First-principles data

* W adsorbed on free-standing single-layer 2H-WS₂: HSE06 hybrid DFT lowest-energy charge state for a mid-gap Fermi level 0.00 e, upper end of the range of stable charges 1 e, minimum stable charge state -1 e
* Nb on Mo's site beside a vacancy of S in free-standing monolayer 2H-MoS2: r2SCAN+rVV10 lowest-energy charge state for a mid-gap Fermi level -1 e